DFT results

formula & case & theory & remark & E$_{seg}$^FS (substitutional site in bulk Mo → most stable site on either fracture surface, negative = bound) [eV] \\
\hline
Pd-doped Σ7 (321)[-111] symmetric tilt grain boundary in bcc Mo & area per solute atom of 0.93 nm² & r²SCAN & not checked against measurements & -1.73 \\